Computed values

Task: estimate the r²SCAN result for TlCm3O6 (Cmc21).
Answer: ΔEf -2.82 eV per atom

Task: estimate the r²SCAN result for CrFe2C (Pnma).
Answer: ΔEf 0.19 eV per atom